{"compound": "WNb2VO8", "space_group": "Pmmm, orthorhombic", "method": "PBE", "density of states N(E) averaged over approximately EF ± 0.4 eV [states/eV per atom]": 0.495, "spin polarization ratio near the Fermi energy [%]": 34.29, "maximum local spin moment [μ_B]": 1.648}
{"compound": "Hf2Ti2AlN3", "space_group": "P63/mmc, hexagonal", "system": "Zr_Hf, doped with 25% zirconium", "method": "WC", "density of states N(E) averaged over approximately EF ± 0.4 eV [states/eV per atom]": 0.285}
{"compound": "Ga3AsSb2", "space_group": "P3m1, trigonal", "system": "Mg_Ga (next to 1 As and 3 Sb), 1-in-12 replacement", "method": "revPBE", "density of states N(E) averaged over approximately EF ± 0.4 eV [states/eV per atom]": 0.136}
{"compound": "Ag5Cu2Al5", "space_group": "P3m1, trigonal", "system": "Pb_Ag (next to 6 Ag and 6 Al), doped with 20% lead", "method": "optB86b-vdW", "density of states N(E) averaged over approximately EF ± 0.4 eV [states/eV per atom]": 0.371}
{"compound": "CeIr3", "space_group": "R-3m, rhombohedral", "method": "r2SCAN", "remark": "doubtful: the average over energy may be far from the value at the Fermi level itself, and can even change the other way", "density of states N(E) averaged over approximately EF ± 0.4 eV [states/eV per atom]": 1.388}
{"compound": "CuMg", "space_group": "Pm-3m, cubic", "system": "Au_Mg, 1-in-16 replacement", "method": "rSCAN", "density of states N(E) averaged over approximately EF ± 0.4 eV [states/eV per atom]": 0.273}
{"compound": "Li3Ag3Sn2", "space_group": "Pmm2", "system": "neutral Sn interstitial, under -1% of biaxial strain in the (001) plane (on the ordered crystal's own axes), 32-atom cell", "method": "r2SCAN", "density of states N(E) averaged over approximately EF ± 0.4 eV [states/eV per atom]": 0.230}
{"compound": "CoNiSi4", "space_group": "R-3m, rhombohedral", "method": "revTPSS", "density of states N(E) averaged over approximately EF ± 0.4 eV [states/eV per atom]": 0.192}
{"compound": "ordered TiGe0.75Si1.25", "space_group": "C2, monoclinic", "system": "Al_Ge (site 2 of 3), 1-in-9 replacement", "method": "PBEsol", "density of states N(E) averaged over approximately EF ± 0.4 eV [states/eV per atom]": 0.387}
{"compound": "In2MnFeO6", "space_group": "P-6m2", "system": "Sn substituting for In, 12.5% Sn", "method": "r2SCAN", "remark": "not the ground state", "density of states N(E) averaged over approximately EF ± 0.4 eV [states/eV per atom]": 0.131, "spin polarization ratio near the Fermi energy [%]": -29.46, "net spin magnetic moment per cell [μ_B]": 34.67, "maximum local spin moment [μ_B]": 3.750}
{"compound": "Hf2CN", "space_group": "P-3m1, trigonal", "system": "V_C (q = 0), 36-site supercell", "method": "r2SCAN", "density of states N(E) averaged over approximately EF ± 0.4 eV [states/eV per atom]": 0.258}
{"compound": "Co3Cu", "space_group": "P-6m2, hexagonal", "method": "vdW-DF-cx", "density of states N(E) averaged over approximately EF ± 0.4 eV [states/eV per atom]": 0.999, "spin polarization ratio near the Fermi energy [%]": -47.62, "maximum local spin moment [μ_B]": 1.501}